Simulation summary

At the r²SCAN level, Ag2 B1 Rh4 Sc2 (space group I4/mmm, no. 139) shows a volume of 14.8 Å³ per atom.